compound; symmetry; system; functional; remark; result
BiSb3Te4Se2; -; freestanding sheet; HSE06 hybrid DFT; -; electron affinity 4.31 eV
LaCu2Ge2; I4/mmm; (100) face, 4.2 Å thick; PET-OMat-S (machine-learned potential); -; surface energy 1.20 J/m2
4H(b)-TaSe2; -; -; MACE-MPA-0 (machine-learned potential); doubtful: it includes the strain energy of another functional's geometry; energy of formation -0.79 eV/atom
NaNbCl6; P21/c; sheet, 1 layer; HSE06@PBE; -; electron affinity 4.68 eV